compound  space group  system  method  remark  result
adsorbate-free Si(100) with buckled Si-Si dimers in a p(2×2) arrangement  -  C atom (bonded to H and 2 C, and to Si of the surface; one of 2 alike) of intact adsorbed phenol, surface coverage 0.85 nm⁻²  r2SCAN+rVV10  -  C-H bond distance 1.09 Å; d_C-C 1.50 Å; r(C_ads–Si_surf) 1.96 Å; z − z(top heavy atom of the adsorbate-free surface) 1.7 Å
SiC  F-43m  in uniaxial strain normal to (100), lateral lattice held  PBEsol  -  true tensile stress at 1.2% strain 4.67 GPa; true tensile stress at 3% strain 11.5 GPa; true tensile stress at 6% strain 22.5 GPa; true tensile stress at 9% strain 33.0 GPa; true tensile stress at 12% strain 42.8 GPa; true tensile stress at 15% strain 51.9 GPa
alpha-Al2O3  R-3c  F on O's site next to Ga on Al's site, charge 0, spin 1/2, about C1 symmetry, nucleus: Al with 6 O at 1.82 to 1.99 Å, 3.62 Å from the atom with the most spin  HSE06  this charge is never the stable one; the isotropic part lacks core polarization  ²⁷Al principal hyperfine constant A$_{ii}$ (smallest in magnitude) 11.4 MHz; intermediate-magnitude principal value of the ²⁷Al hyperfine tensor 11.7 MHz; ²⁷Al principal hyperfine constant A$_{ii}$ (largest in magnitude) 13.9 MHz
amorphous InGaZnO_x (In/Ga/Zn molar ratio 1/2/1)  -  O atom (of a hydroxyl; neighbours Ga at 1.88 Å (which has 4 O), Ga at 2.04 Å (3 O); H at 0.972 Å; 0.97 Å from the defect) at interstitial H (charge -1; as a hydroxyl; nearest metals Ga at 2.4 Å, Ga at 2.5 Å, In at 3.1 Å, Ga at 3.3 Å and Ga at 3.3 Å)  HSE06 ΔSCF on r2SCAN geometries  a learned potential made the glass; metals trap two of the electrons, and in HSE06 such forms are almost never as stable as charge +1; includes a lasting rearrangement of the glass; without the cell's charged background, about 0.2 eV higher per unit of positive charge  oxygen 1s core-level binding energy minus its mean value in the film without defects 1.89 eV
H_i near SiO$_2$/4H-SiC on the polar (0001) and (0001̄) faces (model 3)  -  0.1 Å into the amorphous SiO2 from interface 2, the C face, (000-1), of 4H-SiC against SiO2, bonded to 1 C at charge +1, bonded to 1 Si at charge -1  r2SCAN  one site in one model; shallow levels aren't counted; its depth differs with its charge  favored charge state with the Fermi energy at the 4H-SiC VBM 1 e; stable charge state at the CBM of 4H-SiC -1 e
amorphous In-Ga oxide (In:Ga = 1:2)  -  O atom (bonded to 1 In and 2 Ga; 3.16 Å from the defect) at interstitial H (charge -1; as H on metal; nearest metals Ga at 1.7 Å, In at 1.9 Å, Ga at 3.0 Å, Ga at 3.3 Å and In at 3.3 Å)  LAK on r2SCAN geometries  such values missed their lab check; a learned potential made the glass; usually not the lowest form at this charge  ¹⁷O QCC (C_Q) 5.55 MHz
SiH$_2$Cl$_2$* → SiHCl$_2$* + H* on Si-terminated PtSi(011) (b < a < c) with 17.7 Pt nm⁻² preadsorbed  -  cell cross-section 1.58 nm^2  optB88-vdW//rev-vdW-DF2  the same calculation in rev-vdW-DF2 missed its lab check on clean surfaces' barriers; an adsorbed state may be short-lived  reverse activation barrier from the separately adsorbed products 1.23 eV
orthorhombic Si$_2$N$_2$O  #36  $\mathrm{Bi_{Si}}$, charge -2, spin 1/2, about C1 symmetry, nucleus: N with 2 Si at 1.64 Å, 2.65 Å from the atom with the most spin  r2SCAN on HSE06 geometries  this charge is never the stable one; in a test radical the isotropic part was over 25% off the all-electron value  ¹⁴N isotropic hyperfine coupling constant 37.5 MHz; ¹⁴N anisotropic hyperfine constant b (A∥ = a + 2b) 5.68 MHz
α-cristobalite SiO2(101) with 4.9 single silanols per nm²  -  band of the Hf-O stretch of O bonded to Hf and Mg (one mode per cell) at the reacting site after the step Mg-O-H* + Hf(NMe2)4 → Mg-O-Hf(NMe2)3* + HNMe2 (earlier: MgCp2 binds at O-H and loses Cp as CpH, then H2O replaces the grafted group's Cp with OH, releasing CpH), 1.6 nm² cell  r2SCAN+rVV10  not checked against measurements; the product may have lower forms  out-of-plane IR intensity per cell 250 km/mol
single hydrogen atom on the (0001) face of hafnium  -  -  PBEsol  the same calculation in r2SCAN+rVV10 missed its lab check on barriers  adatom migration barrier for hopping in the most favourable direction 0.285 eV
gallium nitride (GaN)  -  ($\mathrm{Al_{Ga}}$ + $\mathrm{B_{Ga}}$) complex, charge +1, spin 1/2, about Cs symmetry, nucleus: N with 1 Al at 1.89 Å and 2 Ga at 1.94 Å, with the most spin  HSE06  -  PAW-sphere p spin population of the atom 0.520 electrons
Sc_Hf defect near the interface between amorphous HfO$_2$ and the amorphous SiO$_2$ beneath it  -  0.0 Å from interface 2 in a-HfO$_2$, coordinated by 7 O  HISS  one site in one model; involves a charge at which the stack's own anions bond to each other; the same calculation in HSE06 missed its lab check  effective U for charge state 0 -0.48 eV
H$_3$PO$_4$-induced Si–O scission of Si(OSiH$_3$)$_2$(NH$_2$)-OSiH$_3$ (SiON cluster model) in water  -  with 3 extra explicit water molecules and 1 M etchant, via an associative route  PBE0-D3(BJ)/SMD//B3LYP-D4  this method missed its lab check; no saddle was found, so a constrained structure stands in for it  ΔG‡ of the second TS (Si–O scission with H transfer, 25 °C) measured from the separated reactants 26.2 kJ mol⁻¹
amorphous InGaZnO_x (In/Ga/Zn molar ratio 3/2/1)  -  In atom (bonded to 5 O; 2.92 Å from the defect) at an O vacancy holding two H (charge 0; as two H on metals; the missing O was bonded to 3 In and 1 Ga; nearest metals In at 2.1 Å, Ga at 2.2 Å, In at 2.4 Å, In at 2.4 Å and Ga at 3.7 Å)  r2SCAN  such values missed their lab check, which had only other elements; a learned potential made the glass; the sign means little, as η is near 1  ¹¹⁵In NQCC (C_Q) 189 MHz; asymmetry parameter of the nuclear quadrupole interaction 0.95
the gas-phase silylation NbBr5 + SiHCl3 → Nb(SiCl3)Br4 + HBr  -  -  transition-state theory with Eckart tunneling on PBE0-D3(BJ)//ωB97X-D3(BJ)  not checked against measurements  log10(k$_∞$/cm³ molecule⁻¹ s⁻¹) at 100 °C -30.3; log10(k$_∞$/cm³ molecule⁻¹ s⁻¹) at 200 °C -27.2; log10(k$_∞$/cm³ molecule⁻¹ s⁻¹) at 300 °C -25.2; log10(k$_∞$/cm³ molecule⁻¹ s⁻¹) at 400 °C -23.8
amorphous InGaZnO_x (In/Ga/Zn molar ratio 1/1/2)  -  Ga atom (bonded to 4 O; 1.55 Å from the defect) at an O vacancy (charge 0; the missing O was bonded to 2 In and 1 Ga; nearest metals Ga at 1.5 Å, In at 1.7 Å, In at 2.2 Å, Ga at 3.3 Å and Ga at 3.5 Å)  HSE06 on r2SCAN geometries  such values missed their lab check; a learned potential made the glass  quadrupole interaction constant C_Q of the ⁷¹Ga nucleus 6.3 MHz
NiCp(NO) adsorbed on Ni-terminated δ-Ni2Si(100) (axes b < a < c) precovered with 4.8 I per nm²  -  cell cross-section 1.05 nm^2  rev-vdW-DF2  this method missed its lab check on clean surfaces  adsorption energy E$_{ads}$ (negative = bound) -1.42 eV
reaction MoOCl4(g) + Si3H8(g) → MoSi2(s) + SiCl4(g) + 3 H2(g) + H2O(g)  -  -  ωB97M(2) with measured sublimation enthalpies and rev-vdW-DF2's formation energy of the solid  the same calculation in ωB97M-V missed its lab check  reaction enthalpy ΔH at T = 298 K -5.68 eV
Cl-adsorbed Pd(100) (θ = 6.6 Cl/nm², initially adsorbate-free surface)  -  removal of one surface atom as Pd(g), 1.21 nm^2 surface supercell  RPBE//r2SCAN+rVV10  not checked against measurements; an upper bound; its electronic state is in doubt; r2SCAN+rVV10's magnetism here may be an artefact  energy of removal at the most favourable site found, using surface ligands where any are needed 2.97 eV
amorphous Ga-Zn mixed oxide with a molar Ga-to-Zn ratio of 5:1  -  Ga atom (bonded to 4 O; 3.37 Å from the defect) at an O vacancy (charge 0; the missing O was bonded to 3 Ga; nearest metals Ga at 1.5 Å, Ga at 1.7 Å, Ga at 2.4 Å, Ga at 3.1 Å and Ga at 3.4 Å)  HSE06 on r2SCAN geometries  such values missed their lab check; a learned potential made the glass  quadrupole interaction constant C_Q of the ⁷¹Ga nucleus -14.9 MHz
reaction Ti(N(CH3)2)4* + H* → Ti(N(CH3)2)3* + HN(CH3)2* on Si-terminated C54-TiSi2(111) precovered with 13.2 H per nm²  -  cell cross-section 1.82 nm^2  harmonic transition-state theory on r2SCAN+rVV10//rev-vdW-DF2  the same calculation in rev-vdW-DF2 missed its lab check on clean surfaces' barriers; the surface itself rearranges; the layer rearranges into a lower form than its reference; the layer has a lower arrangement that the search missed; the search may have missed a lower arrangement of the layer; may include a further rebuilding of the surface; may be too fast, as any rise to the separated fragments isn't counted  lg(k$_f$/s⁻¹) at 200 °C, site-normalised, unit coverages -7.0; lg(k$_f$/s⁻¹) at 300 °C, site-normalised, unit coverages -3.6; lg(k$_f$/s⁻¹) at 400 °C, site-normalised, unit coverages -1.1
Si(111)-H surface  -  neutral S atom on Si's site, periodic surface cell, 1.15 nm²  rev-vdW-DF2//r2SCAN+rVV10  r2SCAN+rVV10 missed its lab check  segregation energy from layer 8 to layer 2, negative if favorable 0.11 eV; energy change on moving the substituent from the eighth atomic layer to the third (negative if favourable) 0.05 eV; segregation energy from the eighth atomic layer to the top atomic layer, with that site's H gone to the gas as ½ H$_2$ (negative if favourable) -1.26 eV
amorphous In-Zn mixed oxide with a molar In-to-Zn ratio of 5:1  -  In atom (neighbours O at 2.03, 2.04, 2.11, 2.24 and 2.44 Å; nearest metal In at 3.00 Å; 3.77 Å from the defect) at an O vacancy holding one H (charge 0; as H on metal; the missing O was bonded to 4 In; nearest metals In at 1.8 Å, In at 2.4 Å, In at 2.7 Å, In at 2.7 Å and Zn at 3.4 Å)  r2SCAN  a learned potential made the glass; it may ionize in a larger cell; this form is never the stable one in HSE06  atomic s spin population ρ$_s$ in the PAW sphere 0.002 electrons; atomic p spin population (PAW sphere) 0.005 electrons; net spin of d character in the atom's projector augmented-wave sphere 0.009 electrons
bare Cu(111)  -  surface Cu atom (bonded to 9 Cu, and to Ga and I of the adsorbate; level with the adsorbate-free surface's top heavy atom) beside reacted GaI3 (split into GaI (on Cu) and 2 × I (on Cu)), coverage 1.14 per nm²  PBEsol ΔSCF on r2SCAN+rVV10 geometries  its lab check passed, but had no case like this; other products may be lower  E$_B$(Cu 2p3/2) (E$_F$ = 0, calibrated to one experimental line) 932.79 eV; Cu 2p3/2 binding energy shift relative to the substrate peak -0.02 eV
a layer of atomic O on the Rh(111) surface  -  14.2 O atoms/nm²  BEEF-vdW on rescaled rev-vdW-DF2 geometries  the same calculation in rev-vdW-DF2 missed its lab check on pure metals  ⟨E$_{ads}$⟩ per O, reference H$_2$O(g) − H$_2$(g), negative if exothermic 1.06 eV
amorphous InGaZnO_x (In/Ga/Zn molar ratio 5/1/3)  -  O atom (bonded to 2 In and 2 Zn; 2.70 Å from the defect) at interstitial H (charge -1; as H on metal; nearest metals In at 1.8 Å, In at 1.9 Å, Zn at 2.7 Å, Zn at 3.4 Å and In at 3.4 Å)  r2SCAN  such values missed their lab check; a learned potential made the glass; usually not the lowest form at this charge; includes a lasting rearrangement of the glass  ¹⁷O QCC (C_Q) 2.79 MHz; asymmetry parameter of the nuclear quadrupole interaction 0.78
orthorhombic (Pca2_1) Hf$_{0.5}$Zr$_{0.5}$O$_2$(001) ferroelectric capacitor with Ti-terminated TiN(111) electrodes at zero bias  -  film 8 cation planes thick, ordered alloy, rock-salt TiN strained in-plane to the film, abrupt one-domain model, polarization measured against cubic fluorite, Ta-for-metal substitution in the electrode's first plane at the top interface, polarization away from the top interface  RPBE on r2SCAN+rVV10 geometries  not checked against measurements; the film became distorted at an interface  through-thickness electric field in the film (positive along P, negative against it) -3.0 MV/cm
bixbyite In$_2$O$_3$  -  $\mathrm{Cd_{In}}$, -1 charge state on the C2 indium site, excluding phonon scattering by free carriers  r2SCAN + T-matrix and Boltzmann transport  this method missed its lab check on dopants that give free carriers; the defect's scattering is probably a little low  lattice contribution to the thermal conductivity at room temperature with 1 × 10¹⁷ defects per cm³ 13.4 W/mK; phonon thermal conductivity at room temperature and a defect density of 1 × 10¹⁸ cm⁻³ 13.4 W/mK; phonon contribution to the thermal conductivity at room temperature with 1 × 10¹⁹ defects per cm³ 13.4 W/mK; k$_{ph}$ (300 K, defect conc. 1e20 cm⁻³) 12.9 W/mK; lattice thermal conductivity κ$_L$ (300 K, 1e21 defects/cm³) 10.6 W/mK
wurtzite GaN with Li on 12.5% of the cation sites and Ti on 25% of the cation sites  -  stress-free, one quasi-random Ga30Ti12Li6N48 cell, uniform polarization reversal through the layered hexagonal structure  LDA  not checked against measurements  energy barrier to polarisation reversal, ΔE$_b$ 152.5 meV per formula unit; reaction energy of polarization switching, E$_{final}$ − E$_{initial}$, without dopant rearrangement -4.0 meV per formula unit; P$_s$ along c (ΔP/2) 124.1 μC cm⁻²
H$_2$O$_2$ cleavage of the Ga-N bond in GaCl$_2$(H$_2$O)-NHGa(OH)$_2$(H$_2$O), a cluster model of GaN, in aqueous solution, with the O-O bond of H$_2$O$_2$ left intact  -  with 3 extra explicit water molecules and 1 M etchant, route where the new group first attaches to the metal  LC-ωPBE-D3(BJ)/SMD//B3LYP-D4  this method missed its lab check; the change with temperature is unreliable; the metal has fewer neighbors than in many solids, so may react far more easily than its film; the metal may hold too few waters; ωB97M-V's barriers on metals are below measured ones; forms with a further bridge, which can be much lower, were left out  log10(k$_{Eyring}$/s⁻¹) per bond at 80 °C with 1 mol/L etchant -1.7
the reaction NH3* → NH2* + H* on Ir(211) precovered with 9.1 NH per nm²  -  1.09 nm² cell  rev-vdW-DF2  this method missed its lab check on clean surfaces' barriers  E$_a$ from the adsorbed reactant 1.41 eV; apparent activation barrier, referenced to the gas-phase reactant 0.50 eV; transition-state destabilisation relative to the clean surface, both energies referenced to the gas (positive = less stable) 1.05 eV
clean Pt(111) surface  -  surface Pt atom (bonded to 9 Pt, and to Ti of the adsorbate; 0.1 Å above the adsorbate-free surface's top heavy atom) beside the adsorbed product of the step TiCl4 → TiCl3* + Cl*, surface coverage 0.94 nm⁻²  r2SCAN on r2SCAN+rVV10 geometries  the program warned about the relaxation's electronic state; the product may have lower forms  ground-state partial charge on Pt from Bader analysis -0.30 e; Bader charge on core-ionised Pt, counting the hole's positive charge -0.23 e